Computed values

amorphous B55C35N10 at 3.082 g/cm³ / r2SCAN+rVV10 (remark: a learned potential made the glass) / Young's modulus: 567 GPa / mean coordination: 4.63 / mean bond length: 1.627 Å / formation energy: 0.220 eV/atom / pressure: 28 GPa
Si₁₆C₂₆O₁₀H₄₈ glass (mass density 2.254 g cm⁻³) / r2SCAN+rVV10 (remark: a learned potential made the glass) / Young's modulus: 118 GPa / mean bond length: 1.730 Å / formation energy: -0.430 eV/atom / pressure: 14 GPa